Computed values

formula  theory  remark  thermochemical threshold energy at 0 K [eV]
the gas-phase dissociative electron attachment e⁻ + CHCl2Br → CCl2Br⁻ + H  ωB97M-V//ωB97X-D3(BJ)  not checked against measurements  1.85
gas-phase dissociative electron attachment e⁻ + SnEtCl2 → SnEtCl⁻ + Cl  r²SCAN-D4//ωB97X-D3(BJ)  not checked against measurements  1.49
gas-phase dissociative ionization e⁻ + AsCl2(OEt) → AsCl2 + OEt⁺ (rearranged) + 2 e⁻  r²SCAN-D4//ωB97X-D3(BJ)  not checked against measurements  9.41
gas-phase ion-pair formation e⁻ + In(allyl)Me → InMe⁺ + allyl⁻ + e⁻  CCSD(T)//ωB97X-D3(BJ)  not checked against measurements  7.45
SiH2 + rearranged NSi2H6⁺ + 2e⁻ channel in the electron ionization of gas-phase SiH2(NSi2H6)  r²SCAN-D4//ωB97X-D3(BJ)  not checked against measurements  9.85
gas-phase ion-pair formation e⁻ + PtMe3 → PtMe2⁺ + CH3⁻ + e⁻  PBE0-D3(BJ)//ωB97X-D3(BJ)  not checked against measurements  9.69
the gas-phase dissociative ionization e⁻ + RuO2H2 → Ru(O)H2 + O⁺ + 2 e⁻  B2GP-PLYP-D3(BJ)//ωB97X-D3(BJ)  not checked against measurements  19.47
the gas-phase ion-pair formation e⁻ + TaO2(OH) → TaO(OH)⁺ + O⁻ + e⁻  r²SCAN-D4//ωB97X-D3(BJ)  not checked against measurements  12.80
the gas-phase dissociative ionization e⁻ + TaOCl → TaO⁺ + Cl + 2 e⁻  B2GP-PLYP-D3(BJ)//ωB97X-D3(BJ)  not checked against measurements; a ground state's spin is unsure; lacks the spin-orbit correction  12.34
the gas-phase dissociative electron attachment e⁻ + CrO2H2 → Cr(O)H2 + O⁻  CCSD(T)//ωB97X-D3(BJ)  not checked against measurements; some of this molecule's thresholds have a large triples correction; spin-contaminated  3.98
the gas-phase dissociative ionization e⁻ + TaF5(PMe3) → TaF5 + PMe3⁺ + 2 e⁻  PBE0-D3(BJ)//ωB97X-D3(BJ)  not checked against measurements  8.87
reaction BFBr2(g) + e⁻ → BFBr(g) + Br⁻(g)  r²SCAN-D4//ωB97X-D3(BJ)  not checked against measurements  0.89
gas-phase dissociative ionization e⁻ + GaMeEt → GaMe + C2H5⁺ + 2 e⁻  PBE0-D3(BJ)//ωB97X-D3(BJ)  not checked against measurements  9.39
gas-phase dissociative ionization e⁻ + PH(iPr) → P(iPr) + H⁺ + 2 e⁻  ωB97M-V//ωB97X-D3(BJ)  not checked against measurements  16.72
gas-phase ion-pair dissociation e⁻ + SnHBr → SnH⁺ + Br⁻ + e⁻  CCSD(T)//ωB97X-D3(BJ)  not checked against measurements  7.31
gas-phase dissociative electron attachment e⁻ + AlHMe → AlH⁻ + CH3  B2GP-PLYP-D3(BJ)//ωB97X-D3(BJ)  not checked against measurements  1.83